Simulation summary

Formula  Symmetry  Case  Method  Remark  Result
Al1 B6 Hf2  -  (10-10) thin film, thickness ≈ 9 Å, indexed as {11-20} in the underlying hexagonal cell, Zr substituted for the outermost Hf  PBEsol  doubtful  density of states within about 0.2 eV of the Fermi level 0.355 states/eV per atom
Cu1 O3 Sr2  Immm, no. 71  H substitutional on O (next to 2 Cu), 3.7% H substitution  r2SCAN  -  density of states within about 0.4 eV of the Fermi level 0.143 states/eV per atom